First-principles data

[G0W0 from r2SCAN] tetragonal Sr2NbO4 (I4/mmm): band narrowing at E_F from r2SCAN to G0W0 = 7 %, width of the occupied bands in r²SCAN-based single-shot GW = 1.44 eV, G0W0 quasiparticle weight at the Fermi level (r2SCAN starting point) = 0.579
[G0W0 from r2SCAN] SrMgIn3 (I-4m2): band narrowing at E_F from r2SCAN to G0W0 = 1 %, width of the occupied bands in r²SCAN-based single-shot GW = 8.95 eV, G0W0 quasiparticle weight at the Fermi level (r2SCAN starting point) = 0.723
[G0W0 from r2SCAN] tetragonal Li2Sr3Nb4O13 (I4/mmm): band narrowing at E_F from r2SCAN to G0W0 = 2 %, width of the occupied bands in r²SCAN-based single-shot GW = 0.97 eV, G0W0 quasiparticle weight at the Fermi level (r2SCAN starting point) = 0.616
[G0W0 from r2SCAN] hexagonal BaNbS3 (P63/mmc): band narrowing at E_F from r2SCAN to G0W0 = -5 %, width of the occupied bands in r²SCAN-based single-shot GW = 6.62 eV, G0W0 quasiparticle weight at the Fermi level (r2SCAN starting point) = 0.619
[G0W0 from r2SCAN] rhombohedral ScZr4Te8 (R-3m): band narrowing at E_F from r2SCAN to G0W0 = -2 %, width of the occupied bands in r²SCAN-based single-shot GW = 6.25 eV, G0W0 quasiparticle weight at the Fermi level (r2SCAN starting point) = 0.666
[G0W0 from r2SCAN] tetragonal In11S16 (P-4m2): band narrowing at E_F from r2SCAN to G0W0 = -6 %, width of the occupied bands in r²SCAN-based single-shot GW = 1.29 eV, G0W0 quasiparticle weight at the Fermi level (r2SCAN starting point) = 0.658
[G0W0 from r2SCAN] tetragonal Ba5SiI4 (I4/m): band narrowing at E_F from r2SCAN to G0W0 = 1 %, width of the occupied bands in r²SCAN-based single-shot GW = 1.71 eV, G0W0 quasiparticle weight at the Fermi level (r2SCAN starting point) = 0.648
[G0W0 from r2SCAN] tetragonal Nb5Se4 (I4/m): band narrowing at E_F from r2SCAN to G0W0 = 2 %, width of the occupied bands in r²SCAN-based single-shot GW = 7.73 eV, G0W0 quasiparticle weight at the Fermi level (r2SCAN starting point) = 0.713
[G0W0 from r2SCAN] Nb2CAs MAX phase: band narrowing at E_F from r2SCAN to G0W0 = 0.00 %, width of the occupied bands in r²SCAN-based single-shot GW = 7.40 eV, G0W0 quasiparticle weight at the Fermi level (r2SCAN starting point) = 0.733
[G0W0 from r2SCAN] trigonal HfTeS (P3m1): band narrowing at E_F from r2SCAN to G0W0 = -19 %, width of the occupied bands in r²SCAN-based single-shot GW = 6.39 eV, G0W0 quasiparticle weight at the Fermi level (r2SCAN starting point) = 0.739
[G0W0 from r2SCAN] orthorhombic TaMoTe4 (Pmn21): band narrowing at E_F from r2SCAN to G0W0 = 0.00 %, width of the occupied bands in r²SCAN-based single-shot GW = 6.05 eV, G0W0 quasiparticle weight at the Fermi level (r2SCAN starting point) = 0.678
[G0W0 from r2SCAN] B1 HfC: band narrowing at E_F from r2SCAN to G0W0 = -4 %, width of the occupied bands in r²SCAN-based single-shot GW = 6.30 eV, G0W0 quasiparticle weight at the Fermi level (r2SCAN starting point) = 0.739